Crystal & System & Functional & Remark & O 1s BE shift (initial state only) vs. mean O BE of the defect-free film [eV] & O 1s binding energy shift in the initial-state approximation, relative to the same atom without the defect [eV] \\
\hline
amorphous In-Ga oxide (In:Ga = 1:5) & O atom (bonded to 3 Ga; 3.16 Å from the defect) (the lower in shift of 2 such) at interstitial H (charge -1; as a hydroxyl; nearest metals Ga at 2.3 Å, Ga at 2.8 Å, Ga at 2.8 Å, Ga at 2.8 Å and Ga at 3.2 Å) & r²SCAN & not checked against measurements; a learned potential made the glass; the structure isn't a minimum in HSE06; metals trap two of the electrons, and in HSE06 such forms are almost never as stable as charge +1; without the cell's charged background, about 0.2 eV higher per unit of positive charge; with the core hole its sign may differ & -0.10 & -0.25 \\